Computed values

WMn₂B₄ (tungsten manganese boride) in Immm by r²SCAN => density 9.37 g/cc, energy relative to the most stable decomposition products 37 meV per atom, cohesion energy 5.99 eV atom⁻¹, density of states at the Fermi energy 0.29 per eV per atom